Computed values

According to r2SCAN, interstitial manganese in Ni2ZrSi2 in I4/mmm (remark: with one Ni atom pushed out of its site) has a volume change on inserting one Mn atom of 18.7 Å³. At the r2SCAN level, interstitial manganese in ordered Hf0.5Ti0.5N in R-3m shows a volume change on inserting one Mn atom of 17.3 Å³ and a change in total magnetic moment of the cell on adding one Mn atom of 0.00 μ_B.